Within ωB97M-V/SMD//B3LYP-D4 with 12 explicit outer waters plus a DLPNO-CCSD(T) correction found without them, the ionization of aqueous H₂S to HS⁻ and H⁺ (ligand, in any protonation state: sulfide) (remark: the method's mean absolute error on like measurements is 1.0 log units) is found to have a pKa (25 °C) of 6.4.